DFT results

We ran DFT-PBEsol on Al2 Ga1 In1 O6 in Pm and found that its mixing enthalpy with respect to Pm GaAl3O6 and Pm GaIn3O6 is -32.33 meV/atom.